First-principles data

r²SCAN run on ScTiN [Pnma] (remark: metallic, and in good metals electrons carry most of the heat) finished: bulk over shear modulus = 2.72, longitudinal sound speed = 6.82 km/s, transverse sound speed = 3.38 km/s, mean sound speed = 3.80 km/s, Debye temperature = 466 K, minimum lattice thermal conductivity = 1.3 W/(m K)
r²SCAN run on KS2Sc [R-3m] finished: bulk over shear modulus = 1.54, longitudinal sound speed = 6.11 km/s, transverse sound speed = 3.61 km/s, mean sound speed = 4.00 km/s, Debye temperature = 418 K, minimum lattice thermal conductivity = 0.92 W/(m K)
r²SCAN run on CoSiV2 [Ama2] (remark: metallic, and in good metals electrons carry most of the heat) finished: bulk over shear modulus = 2.00, longitudinal sound speed = 7.31 km/s, transverse sound speed = 4.00 km/s, mean sound speed = 4.46 km/s, Debye temperature = 582 K, minimum lattice thermal conductivity = 1.6 W/(m K)
r²SCAN run on Ca4PdRh [C2/c] (remark: metallic, and in good metals electrons carry most of the heat) finished: bulk over shear modulus = 2.34, longitudinal sound speed = 3.91 km/s, transverse sound speed = 2.04 km/s, mean sound speed = 2.28 km/s, Debye temperature = 225 K, minimum lattice thermal conductivity = 0.49 W/(m K)
r²SCAN run on Mn2Co2IrPdAl2 [P-4m2] (remark: metallic, and in good metals electrons carry most of the heat) finished: bulk over shear modulus = 1.93, longitudinal sound speed = 5.72 km/s, transverse sound speed = 3.17 km/s, mean sound speed = 3.53 km/s, Debye temperature = 447 K, minimum lattice thermal conductivity = 1.2 W/(m K)
r²SCAN run on Co2SiY [Cmcm] (remark: metallic, and in good metals electrons carry most of the heat) finished: bulk over shear modulus = 1.85, longitudinal sound speed = 6.02 km/s, transverse sound speed = 3.37 km/s, mean sound speed = 3.75 km/s, Debye temperature = 449 K, minimum lattice thermal conductivity = 1.1 W/(m K)
r²SCAN run on Co3Ni2 [R-3m] (remark: metallic, and in good metals electrons carry most of the heat) finished: bulk over shear modulus = 2.08, longitudinal sound speed = 6.24 km/s, transverse sound speed = 3.38 km/s, mean sound speed = 3.77 km/s, Debye temperature = 510 K, minimum lattice thermal conductivity = 1.5 W/(m K)
r²SCAN run on Co2Ni5 [C2/c] (remark: metallic, and in good metals electrons carry most of the heat) finished: bulk over shear modulus = 2.46, longitudinal sound speed = 6.08 km/s, transverse sound speed = 3.12 km/s, mean sound speed = 3.50 km/s, Debye temperature = 475 K, minimum lattice thermal conductivity = 1.4 W/(m K)